Simulation summary

Q: What does r2SCAN give for HfZr5N5 (C2/m)?
A: The field gradient Vzz (Hf) is 11.0 ×10²¹ V/m², the field gradient's asymmetry (Hf) is 0.70, the quadrupole coupling size (Hf) is 895 MHz and the highest NQR line (Hf) is 182 MHz.

Q: What does r2SCAN give for Mg2Co2Al (Immm)?
A: The field gradient Vzz (Mg) is -1.21 ×10²¹ V/m², the field gradient's asymmetry (Mg) is 0.87, the quadrupole coupling size (Mg) is 5.81 MHz, the highest NQR line (Mg) is 1.57 MHz, the field gradient Vzz (Co) is -3.06 ×10²¹ V/m² and the field gradient's asymmetry (Co) is 0.54.

Task: estimate the r2SCAN result for CaVB4 (P6/mmm).
Answer: field gradient Vzz (Ca) -3.18 ×10²¹ V/m², field gradient's asymmetry (Ca) 0.01, quadrupole coupling size (Ca) 3.14 MHz, highest NQR line (Ca) 0.673 MHz, field gradient Vzz (V) -0.92 ×10²¹ V/m² and field gradient's asymmetry (V) 0.16

Q: What does r2SCAN give for LaCu4P3 (P4/mmm)?
A: The field gradient Vzz (La) is 3.46 ×10²¹ V/m², the field gradient's asymmetry (La) is 0.00, the quadrupole coupling size (La) is 17.2 MHz, the highest NQR line (La) is 3.69 MHz, the field gradient Vzz (Cu) is -1.77 ×10²¹ V/m² and the field gradient's asymmetry (Cu) is 0.59.

Q: What does r²SCAN+U give for Ba2LaNpO6 (P21/c)?
A: The field gradient Vzz (Ba) is -8.72 ×10²¹ V/m², the field gradient's asymmetry (Ba) is 0.06, the quadrupole coupling size (Ba) is 49.8 MHz, the highest NQR line (Ba) is 24.9 MHz, the field gradient Vzz (La) is 3.73 ×10²¹ V/m² and the field gradient's asymmetry (La) is 0.07.

Q: What does r2SCAN give for Ti2WSi2 (P4/mbm)?
A: The field gradient Vzz (Si) is -1.80 ×10²¹ V/m² and the field gradient's asymmetry (Si) is 0.67.

Q: What does r2SCAN give for ordered YPt2Ga0.5Al1.5 (P-4m2)?
A: The field gradient Vzz (Y) is 5.61 ×10²¹ V/m², the field gradient's asymmetry (Y) is 0.15, the field gradient Vzz (Ga) is -1.19 ×10²¹ V/m², the field gradient's asymmetry (Ga) is 0.00, the quadrupole coupling size (Ga) is 4.93 MHz and the highest NQR line (Ga) is 2.47 MHz.

Q: What does r2SCAN give for Ti3PtC (Imma)?
A: The field gradient Vzz (C) is -0.18 ×10²¹ V/m² and the field gradient's asymmetry (C) is 0.59.